compound; space group; system; functional; density of states within about 0.2 eV of the Fermi level [states/eV per atom]
orthorhombic NbPRu; Pnma, No. 62; (001) surface plane, 7.1 Å film; r2SCAN meta-GGA; 0.757